Calculated properties

Compound, System, Method, Remark, Quadrupole coupling constant eQV_zz/h of ¹³⁷Ba [MHz]
baddeleyite-type HfO2, "Ba replacing Hf neighboring S replacing O, charge +1, spin 1/2, on the O site with 3 Hf at a mean 2.08 Å, about C1 symmetry, nucleus: Ba with 7 O at 2.34 to 3.36 Å and 1 S at 2.84 Å, part of the defect, 2.84 Å from the atom with the most spin", r2SCAN on HSE06 geometries, "this charge is never the stable one; the sign means little, as η is near 1", -138